Within HSE06 (partly with r2SCAN force constants) + T-matrix and Boltzmann transport, a Pt atom occupying an Al lattice site in 2H-AlN (charge state +1, 2 unpaired electrons, free-carrier scattering neglected, directionally averaged) (remark: the same calculation in r2SCAN missed its lab check on dopants that give free carriers; the defect's scattering is probably a little low; leaves out scattering by the defect's spin or reorientation) is found to have a threshold defect concentration (lowering the lattice thermal conductivity at 300 K by 10%) of 1.5e+18 cm⁻³ and a threshold defect concentration (lowering the lattice thermal conductivity at 300 K by 50%) of 3.5e+19 cm⁻³. Within PBEsol (partly with r2SCAN force constants) + T-matrix and Boltzmann transport, a P atom occupying a N lattice site in β-Si₃N₄ (defect in charge state -2 on the 6h N site, P in off-site relaxation, free carriers not counted as phonon scatterers, directional average) (remark: the same calculation in r2SCAN missed its lab check on dopants that give free carriers; the defect's scattering is probably a little low; this method makes the pure crystal's conductivity far too high; a defect's relative effect may be much too large) is found to have a threshold defect concentration (lowering the lattice thermal conductivity at 300 K by 10%) of 4.1e+18 cm⁻³ and a threshold defect concentration (lowering the lattice thermal conductivity at 300 K by 50%) of 5.8e+19 cm⁻³. Cr in an interstitial position in zinc-blende Ge₀.₅Si₀.₅ (ordered structure, charge state +1, 5 unpaired electrons, free-carrier scattering neglected) was studied in PBEsol (partly with r2SCAN force constants) + T-matrix and Boltzmann transport (remark: the same calculation in r2SCAN missed its lab check on dopants that give free carriers; leaves out scattering by the defect's spin or reorientation; the real, disordered material conducts heat much less well), where its threshold defect concentration (lowering the lattice thermal conductivity at 300 K by 10%) equals 5.9e+18 cm⁻³ and its threshold defect concentration (lowering the lattice thermal conductivity at 300 K by 50%) equals 1e+20 cm⁻³. A La atom occupying a C lattice site in 4H-SiC (space group P6₃mc, no. 186) (4H, h-site C, charge +2, 1 unpaired electron, La off-site, no free-carrier scattering, direction-averaged) was studied in r2SCAN + T-matrix and Boltzmann transport (remark: this method missed its lab check on dopants that give free carriers; the defect's scattering is probably a little low; leaves out scattering by the defect's spin or reorientation), where its threshold defect concentration (lowering the lattice thermal conductivity at 300 K by 10%) equals 1.2e+18 cm⁻³ and its threshold defect concentration (lowering the lattice thermal conductivity at 300 K by 50%) equals 2.4e+19 cm⁻³. Within r2SCAN + T-matrix and Boltzmann transport, Cu in an interstitial position in diamond (C) (electrically neutral, paramagnetic with 1 unpaired e⁻) (remark: this method missed its lab check; leaves out scattering by the defect's spin or reorientation; rough, as its electronic state depends on the k-points; rough, as an atom is too loosely held to be harmonic; the force constants are rough) is found to have a threshold defect concentration (lowering the lattice thermal conductivity at 300 K by 10%) of 9.9e+17 cm⁻³ and a threshold defect concentration (lowering the lattice thermal conductivity at 300 K by 50%) of 1.2e+19 cm⁻³. Within HSE06 (partly with r2SCAN force constants) + T-matrix and Boltzmann transport, a Nb atom occupying a Ga lattice site in wurtzite GaN (space group P6₃mc, no. 186) (q = +1, S = 1/2, no electron-phonon scattering, orientational average) (remark: the same calculation in r2SCAN missed its lab check on dopants that give free carriers; the defect's scattering is probably a little low; leaves out scattering by the defect's spin or reorientation; from a small supercell, whose images affect the defect strongly) is found to have a threshold defect concentration (lowering the lattice thermal conductivity at 300 K by 10%) of 3.9e+18 cm⁻³ and a threshold defect concentration (lowering the lattice thermal conductivity at 300 K by 50%) of 7.3e+19 cm⁻³. Within r2SCAN + T-matrix and Boltzmann transport, a Pd atom occupying a Mg lattice site in periclase (MgO) (+2 charge state, excluding phonon scattering by free carriers) (remark: this method missed its lab check on dopants that give free carriers; the defect's scattering is probably a little low) is found to have a threshold defect concentration (lowering the lattice thermal conductivity at 300 K by 10%) of 2.7e+19 cm⁻³ and a threshold defect concentration (lowering the lattice thermal conductivity at 300 K by 50%) of 4e+20 cm⁻³. Within HSE06 (partly with r2SCAN force constants) + T-matrix and Boltzmann transport, a Ta atom occupying an Al lattice site in sapphire (Al₂O₃) (uncharged, 2 unpaired electrons per defect, mean over crystal directions) (remark: the same calculation in r2SCAN missed its lab check; leaves out scattering by the defect's spin or reorientation; may not be converged in the phonon mesh; the force constants are rough) is found to have a threshold defect concentration (lowering the lattice thermal conductivity at 300 K by 10%) of 1.2e+19 cm⁻³ and a threshold defect concentration (lowering the lattice thermal conductivity at 300 K by 50%) of 2.2e+20 cm⁻³. Within r2SCAN + T-matrix and Boltzmann transport, Sn on Zn's site in ZnTe (space group F-43m) (neutral, Sn relaxed off the site, like an interstitial beside a vacancy) (remark: this method missed its lab check) is found to have a threshold defect concentration (lowering the lattice thermal conductivity at 300 K by 10%) of 5.8e+18 cm⁻³ and a threshold defect concentration (lowering the lattice thermal conductivity at 300 K by 50%) of 7.8e+19 cm⁻³. Within PBEsol (partly with r2SCAN force constants) + T-matrix and Boltzmann transport, H in an interstitial position in rutile GeO₂ (q = +1, without phonon-carrier scattering, orientational average) (remark: the same calculation in r2SCAN missed its lab check on dopants that give free carriers; the defect's scattering is probably a little low) is found to have a threshold defect concentration (lowering the lattice thermal conductivity at 300 K by 10%) of 1.2e+20 cm⁻³. Within PBEsol (partly with r2SCAN force constants) + T-matrix and Boltzmann transport, Al in an interstitial position in zinc-blende GaSb (space group F4̄3m, no. 216) (+1 charge state, excluding phonon scattering by free carriers) (remark: the same calculation in r2SCAN missed its lab check on dopants that give free carriers; the defect's scattering is probably a little low; from a small supercell, whose images affect the defect strongly; the host's gap nearly or wholly closes in this functional) is found to have a threshold defect concentration (lowering the lattice thermal conductivity at 300 K by 10%) of 1.2e+19 cm⁻³ and a threshold defect concentration (lowering the lattice thermal conductivity at 300 K by 50%) of 2e+20 cm⁻³. Within HSE06 (partly with r2SCAN force constants) + T-matrix and Boltzmann transport, a vanadium atom occupying a Zn lattice site in zincite (ZnO) (charge state +1, 2 unpaired electrons, free-carrier scattering neglected, directionally averaged) (remark: the same calculation in r2SCAN missed its lab check on dopants that give free carriers; the defect's scattering is probably a little low; leaves out scattering by the defect's spin or reorientation) is found to have a threshold defect concentration (lowering the lattice thermal conductivity at 300 K by 10%) of 1.2e+20 cm⁻³. Within PBEsol (partly with r2SCAN force constants) + T-matrix and Boltzmann transport, As in an interstitial position in monoclinic Ga₂O₃ (q = +5, without phonon-carrier scattering, orientational average) (remark: the same calculation in r2SCAN missed its lab check on dopants that give free carriers; the defect's scattering is probably a little low) is found to have a threshold defect concentration (lowering the lattice thermal conductivity at 300 K by 10%) of 1.1e+19 cm⁻³ and a threshold defect concentration (lowering the lattice thermal conductivity at 300 K by 50%) of 1.9e+20 cm⁻³.